Simulation summary

crystal	symmetry	system	method	result
Ag1 Br5 Cl1 K1 Re1	P1, #1	-	r²SCAN	magnetic moment 0.33 μB per atom
Pb1 S5 Sn4	I4, #79	-	r²SCAN	formation energy -0.47 eV per atom
HfTiAg10	I4/mmm	-	DFT-LDA	density of states within about 0.4 eV of the Fermi level 0.580 states/eV per atom
Ba1 Ca1 N1 Sb1 Zn1	P2_1/m, #11	-	HSE	theoretical band gap 0.96 eV
Zn6STe5	Pm	neutral S-on-Te antisite (site 1 of 5), 24-atom cell	HSE	theoretical widest gap near the Fermi level 1.682 eV; theoretical gap between filled and empty levels 1.682 eV
Co1 Cu3 Ti4	P4mm, #99	substitutional Mg impurity at the Ti site (site 1 of 3), 1 in 16	r2SCAN+rVV10	substitution energy 0.70 eV
Ag1 In3 Ti12	P4/mmm, #123	neutral Ti vacancy (site 1 of 5), 32-atom cell, from the pure elements	PET-OMAD-S (machine-learned potential)	formation energy 1.50 eV
Cs2GeF2Cl4	I4/mmm	Al substituting for Ge, 1 in 4	HSE	theoretical widest gap near the Fermi level 4.271 eV; theoretical gap between filled and empty levels 0.045 eV; largest spin moment on one atom 0.193 μB